First-principles data

Calculations on B on Si's site with added H near the interface of pseudomorphic Si0.75Ge0.25 on Si(001) (0.7 Å into the Si from interface 1) with HSE06 (remark: one site in one model; not checked against measurements) yield a reaction energy ΔE of passivation by atom exchange with H2 molecules, for a Fermi level in the middle of the Si0.75Ge0.25 band gap (ΔE < 0 if exothermic) of 0.71 eV.